DFT results

compound & symmetry & system & measured & method & calculated band gap [eV] \\
\hline
MnWO4 & P2/c & on the r2SCAN+U structure & - & r²SCAN+DMFT at 600 K, paramagnetic & 2.40 \\
monoclinic ZnAs$_2$ & - & structure from r2SCAN relaxation & band gap 0.9 eV (298 K) & G₀W₀@r²SCAN, plus r²SCAN's shift by spin-orbit coupling & 0.99 \\